Compound  Case  Method  Remark  Result
a-HfO$_2$ with an OH site density of 6.7 sites/nm²  reaction [C6H6N]* + Ru(tmm)(CO)3 → [C6H6N]Ru(tmm)(CO)2* + CO (Ru(tmm)(CO)3 = tricarbonyl(trimethylenemethane)ruthenium) at a full inhibitor layer of aniline (bound by aniline + OH* → C6H6N* + H2O; 4.2 per nm²), less one molecule per cell,, 1.19 nm² cell, gas at 10 Pa  transition-state theory on ωB97M-V//r2SCAN+rVV10  not checked against measurements; from a constrained structure, not a true saddle; one patch of a glass that a learned potential made; with estimated vibrations  log10 of the site-normalized net reaction rate in s⁻¹ at 150 °C, with competing channels neglected -21.5; log10 of the site-normalized net reaction rate in s⁻¹ at 250 °C, with competing channels neglected -17.5; log10 of the site-normalized net reaction rate in s⁻¹ at 350 °C, with competing channels neglected -14.7
Cu (111), bare  reaction RuO4 → RuO3* + O*, 0.88 nm² cell, gas at 10 Pa  transition-state theory on r2SCAN+rVV10  this method missed its lab check on sticking probabilities; a higher saddle may lie on the way; the product can fall back, so it assumes a further step that takes 1 s  log10 of the site-normalized net reaction rate in s⁻¹ at 150 °C, with competing channels neglected -3.0; log10 of the site-normalized net reaction rate in s⁻¹ at 250 °C, with competing channels neglected -2.3; log10 of the site-normalized net reaction rate in s⁻¹ at 350 °C, with competing channels neglected -1.9; log10 of the site-normalized net reaction rate in s⁻¹ at 450 °C, with competing channels neglected -1.5
amorphous SiO2 with 4.1 OH per nm²  reaction O-H* + Ru(tmm)(CO)3 → O-Ru(CO)3(tmm·H)* (Ru(tmm)(CO)3 = tricarbonyl(trimethylenemethane)ruthenium) at a full inhibitor layer of 1,2,4-triazole (bound by triazole + OH* → C2H2N3* + H2O; 3.4 per nm²), less one molecule per cell,, 1.45 nm² cell, gas at 10 Pa  transition-state theory on HSE06-D3(BJ)//r2SCAN+rVV10  not checked against measurements; one patch of a glass that a learned potential made; the product can fall back, so it assumes a further step that takes 1 s; the slab has a lower form; with estimated vibrations  log10 of the site-normalized net reaction rate in s⁻¹ at 150 °C, with competing channels neglected -12.8; log10 of the site-normalized net reaction rate in s⁻¹ at 250 °C, with competing channels neglected -12.9; log10 of the site-normalized net reaction rate in s⁻¹ at 350 °C, with competing channels neglected -13.2
hydroxylated monoclinic ZrO2(-111), with 4.5 bridging OH per nm²  reaction Ru(tmm)(CO)3 → Ru(tmm)(CO)2* + CO (Ru(tmm)(CO)3 = tricarbonyl(trimethylenemethane)ruthenium), 1.33 nm² cell, gas at 10 Pa  transition-state theory on r2SCAN+rVV10  this method missed its lab check on sticking probabilities  log10 of the site-normalized net reaction rate in s⁻¹ at 150 °C, with competing channels neglected -9.9; log10 of the site-normalized net reaction rate in s⁻¹ at 250 °C, with competing channels neglected -8.2; log10 of the site-normalized net reaction rate in s⁻¹ at 350 °C, with competing channels neglected -7.0; log10 of the site-normalized net reaction rate in s⁻¹ at 450 °C, with competing channels neglected -6.1
a-Si$_3$N$_4$ with 4.3 NH$_2$/nm² and 4.3 NH/nm²  reaction N-H* + Hf(MeCp)2Me(OMe) → N-Hf(MeCp)2Me* + MeOH (Hf(MeCp)2Me(OMe) = methoxo(methyl)bis(methylcyclopentadienyl)hafnium) at a full inhibitor layer of acetylacetone (enol) (bound by Hacac + NH2* → C5H7O2* + NH3; 3.4 per nm²), 1.16 nm² cell, gas at 10 Pa  transition-state theory on optB88-vdW//r2SCAN+rVV10  not checked against measurements; from a constrained structure, not a true saddle; its edge-sharing tetrahedra may be unusually reactive; one patch of a glass that a learned potential made; the final products' energy is unknown; the slab has a lower form; with estimated vibrations  log10 of the site-normalized net reaction rate in s⁻¹ at 150 °C, with competing channels neglected -95.1; log10 of the site-normalized net reaction rate in s⁻¹ at 250 °C, with competing channels neglected -77.9; log10 of the site-normalized net reaction rate in s⁻¹ at 350 °C, with competing channels neglected -66.2
Cu$_2$O(100) with 5.6 bridging OH/nm² (model of native copper oxide)  reaction Hf(NMe2)4 → Hf(NMe2)3* + NMe2* (Hf(NMe2)4 = tetrakis(dimethylamido)hafnium) at a full inhibitor layer of ethanol (bound by EtOH + OH* → C2H5O* + H2O; 5.6 per nm²), 1.43 nm² cell, gas at 10 Pa  transition-state theory on rev-vdW-DF2//r2SCAN+rVV10  not checked against measurements; a surface atom is drawn up, over an unknown barrier; from a constrained structure, not a true saddle; the final products' energy is unknown; with estimated vibrations  log10 of the site-normalized net reaction rate in s⁻¹ at 150 °C, with competing channels neglected -52.6; log10 of the site-normalized net reaction rate in s⁻¹ at 250 °C, with competing channels neglected -43.6; log10 of the site-normalized net reaction rate in s⁻¹ at 350 °C, with competing channels neglected -37.4
bare W(110)  reaction MoO2Cl2 → MoO2Cl* + Cl* at a full inhibitor layer of butanal (bound by butanal → C4H7O* + ½ H2; 4.0 per nm²), 1.48 nm² cell, gas at 10 Pa  transition-state theory on optB88-vdW//r2SCAN+rVV10  not checked against measurements; the product can fall back, so it assumes a further step that takes 1 s; with estimated vibrations  log10 of the site-normalized net reaction rate in s⁻¹ at 250 °C, with competing channels neglected -4.9; log10 of the site-normalized net reaction rate in s⁻¹ at 400 °C, with competing channels neglected -7.0; log10 of the site-normalized net reaction rate in s⁻¹ at 550 °C, with competing channels neglected -8.2
TiN(111) slab with F adatoms filling all the positions that would continue the N sublattice  reaction F* + BuSH → SBu* + HF (BuSH = butanethiol), 0.93 nm² cell, gas at 10 Pa  transition-state theory on r2SCAN+rVV10  this method missed its lab check on sticking probabilities  log10 of the site-normalized net reaction rate in s⁻¹ at 150 °C, with competing channels neglected -14.1; log10 of the site-normalized net reaction rate in s⁻¹ at 250 °C, with competing channels neglected -11.7; log10 of the site-normalized net reaction rate in s⁻¹ at 350 °C, with competing channels neglected -10.1; log10 of the site-normalized net reaction rate in s⁻¹ at 450 °C, with competing channels neglected -8.8